Simulation summary

Task: estimate the r2SCAN+D3(BJ) result for the LaAgF4(101) surface (space group P4/mmm) (9.9 Å thick film).
Answer: E_surf 0.54 J/m²

Q: What does LDA give for the ordered Sr3In0.5Al0.5(100) surface (space group I4/mmm) (11.4 Å thick film) (remark: doubtful: it includes the strain energy of another functional's geometry)?
A: The E_surf is 0.63 J/m².